Calculated properties

compound	symmetry	functional	remark	result
monoclinic Bi3Sb2 (bismuth antimonide)	Cm	r2SCAN+rVV10	-	elastic constant C44 20.7 GPa; elastic constant C55 20.9 GPa; elastic constant C66 30.6 GPa; elastic constant C15 13.6 GPa; elastic constant C25 -13.5 GPa; elastic constant C35 0.2 GPa
monoclinic Ag3MnO4 (silver manganese oxide)	C2/c	r2SCAN+U	-	elastic constant C46 6.0 GPa
triclinic V2(PO4)3	P-1	r2SCAN+U	-	elastic constant C45 0.5 GPa; elastic constant C46 -10.7 GPa; elastic constant C56 -4.8 GPa
monoclinic Y-Ru-Rh compound Y4RuRh	C2/c	DFT-r2SCAN	-	elastic constant C44 16.3 GPa; elastic constant C55 29.3 GPa; elastic constant C66 8.0 GPa; elastic constant C15 1.6 GPa; elastic constant C25 9.8 GPa; elastic constant C35 -1.7 GPa
orthorhombic CaZr4N5 (calcium zirconium nitride)	Immm	DFT-r2SCAN	-	elastic constant C11 440 GPa; elastic constant C12 107 GPa; elastic constant C13 152 GPa; elastic constant C22 478 GPa; elastic constant C23 98.9 GPa; elastic constant C33 434 GPa
orthorhombic CsDyCdSe3 (cesium dysprosium cadmium selenide)	Cmcm	r2SCAN+rVV10	-	elastic constant C11 65.3 GPa; elastic constant C12 15.7 GPa; elastic constant C13 14.3 GPa; elastic constant C22 35.6 GPa; elastic constant C23 10.6 GPa; elastic constant C33 82.0 GPa
Cu6GaGe	P-6m2	DFT-r2SCAN	-	elastic constant C11 209 GPa; elastic constant C12 117 GPa; elastic constant C13 105 GPa; elastic constant C33 246 GPa; elastic constant C44 52.6 GPa
MgIn2S4	P-1	r2SCAN+rVV10	-	elastic constant C44 12.3 GPa; elastic constant C55 12.2 GPa; elastic constant C66 26.0 GPa; elastic constant C14 0.0 GPa; elastic constant C15 3.4 GPa; elastic constant C16 -0.2 GPa
triclinic C12H9ClN4OS	P-1	r2SCAN+rVV10	-	elastic constant C24 6.9 GPa; elastic constant C25 0.8 GPa; elastic constant C26 -0.2 GPa; elastic constant C34 4.6 GPa; elastic constant C35 -0.5 GPa; elastic constant C36 3.3 GPa
orthorhombic Sc-Zr-Pt compound Sc3ZrPt2	Pmc21	DFT-r2SCAN	-	elastic constant C44 15.1 GPa; elastic constant C55 44.2 GPa; elastic constant C66 48.2 GPa
tetragonal Sr-Ni-Ga compound SrNiGa3	I4mm	DFT-r2SCAN	-	elastic constant C11 126 GPa; elastic constant C12 23.1 GPa; elastic constant C13 59.1 GPa; elastic constant C33 119 GPa; elastic constant C44 42.5 GPa; elastic constant C66 30.7 GPa
monoclinic Sr4Te2SeS	P2/m	r2SCAN+rVV10	-	elastic constant C46 10.5 GPa
tetragonal CuGaSnSe4 (copper gallium tin selenide)	I-4	r2SCAN+rVV10	-	elastic constant C11 61.6 GPa; elastic constant C12 31.8 GPa; elastic constant C13 33.0 GPa; elastic constant C33 64.5 GPa; elastic constant C44 32.3 GPa; elastic constant C66 35.8 GPa
Zr5Ga2Sb2	Cmce	DFT-r2SCAN	-	elastic constant C44 52.4 GPa; elastic constant C55 63.1 GPa; elastic constant C66 8.1 GPa
orthorhombic C6H4Cu2N2S2	Ama2	r2SCAN+rVV10	elastically unstable	elastic constant C44 14.9 GPa; elastic constant C55 3.6 GPa; elastic constant C66 -3.9 GPa
monoclinic Na2Mn2(C2O4)3·2H2O	P21/c	r2SCAN+U+rVV10	-	elastic constant C46 1.3 GPa
trigonal AgBi4Te7 (silver bismuth telluride)	P-3m1	r2SCAN+rVV10	-	elastic constant C11 47.9 GPa; elastic constant C12 38.8 GPa; elastic constant C13 21.5 GPa; elastic constant C33 35.8 GPa; elastic constant C44 7.4 GPa; elastic constant C14 -5.8 GPa
Gd2Ti2O7	Cmc21	DFT-r2SCAN	-	elastic constant C11 291 GPa; elastic constant C12 119 GPa; elastic constant C13 171 GPa; elastic constant C22 227 GPa; elastic constant C23 86.0 GPa; elastic constant C33 184 GPa
monoclinic Mo2(PO4)(P2O7)	C2	r2SCAN+U	-	elastic constant C46 -17.8 GPa
cubic Ti-Re compound TiRe	Pm-3m	DFT-r2SCAN	-	elastic constant C11 376 GPa; elastic constant C12 174 GPa; elastic constant C44 67.4 GPa
orthorhombic BaRhBiSb (barium rhodium bismuth antimonide)	Cmcm	r2SCAN+rVV10	-	elastic constant C11 104 GPa; elastic constant C12 39.0 GPa; elastic constant C13 36.3 GPa; elastic constant C22 107 GPa; elastic constant C23 55.3 GPa; elastic constant C33 123 GPa
monoclinic CaC8O4F4·4H2O	P21/m	r2SCAN+rVV10	-	elastic constant C44 16.9 GPa; elastic constant C55 15.5 GPa; elastic constant C66 4.4 GPa; elastic constant C15 0.7 GPa; elastic constant C25 -8.1 GPa; elastic constant C35 4.4 GPa
tetragonal Y-Ru-Ag compound Y3Ru2Ag	P4/mmm	DFT-r2SCAN	-	elastic constant C11 181 GPa; elastic constant C12 41.1 GPa; elastic constant C13 65.6 GPa; elastic constant C33 130 GPa; elastic constant C44 36.7 GPa; elastic constant C66 32.6 GPa
rhombohedral GaGeSb	R-3m	r2SCAN+rVV10	-	elastic constant C11 108 GPa; elastic constant C12 36.1 GPa; elastic constant C13 27.2 GPa; elastic constant C33 131 GPa; elastic constant C44 30.4 GPa; elastic constant C14 3.1 GPa